amorphous SiO2 with 4.1 OH per nm², (1,3-cyclohexadiene)(p-cymene)ruthenium adsorbed on a full inhibitor layer of (dimethylamino)trimethylsilane (bound by SiMe3(NMe2) + H* → SiC3H9* + C2H7N; 2.8 per nm²), 1.45 nm² cell, gas at 10 Pa by transition-state theory on rev-vdW-DF2//r²SCAN+rVV10 (remark: not checked against measurements; one patch of a glass that a learned potential made; the slab has a lower form; with estimated vibrations) => common logarithm of the fraction of sites occupied by the intact molecule at equilibrium at 250 °C, disregarding reactions -10.3